r2SCAN meta-GGA run on Ca3Mg4Ag4 (space group Immm) finished: 4d orbital population per Ag atom (occupied states) = 9.9, mean energy of the filled silver 4d states measured from the Fermi level = -5.27 eV
r2SCAN+rVV10 run on C6H9GdO9 (space group P21) finished: formation enthalpy = -1.1 eV atom⁻¹
r2SCAN+rVV10 run on Ba2SiS (space group Cmcm) finished: 5p orbital population per Ba atom (occupied states) = 6.0, mean energy of the filled barium 5p states measured from the Fermi level = -14.17 eV, 3p orbital population per Si atom (occupied states) = 3.6, mean energy of the filled silicon 3p states measured from the Fermi level = -2.17 eV, 3p orbital population per S atom (occupied states) = 5.5, mean energy of the filled sulfur 3p states measured from the Fermi level = -3.71 eV
r2SCAN+rVV10 run on K3La3USe8 (space group R-3m) finished: largest spin magnetic moment in an atom-centered sphere = 2.00 μ_B